Simulation summary

With DFT (r2SCAN), we obtain for Os in solid solution in VN (space group P-6m2) (rich limits set by the pure elements or spontaneous vacancies, ignoring other compounds) (remark: not checked against measurements) an equilibrium Ea for interstitial diffusion from the ground-state site, V-rich of 10.54 eV and an equilibrium Ea for interstitial diffusion from the ground-state site, N-rich of 13.25 eV.

With DFT (r2SCAN), we obtain for Nb in solid solution in Ta4N5 (space group I4/m) (rich limits set by the pure elements or spontaneous vacancies, ignoring other compounds) (remark: not checked against measurements) an equilibrium Ea for interstitial diffusion from the ground-state site, Ta-rich of 5.67 eV and an equilibrium Ea for interstitial diffusion from the ground-state site, N-rich of 7.62 eV.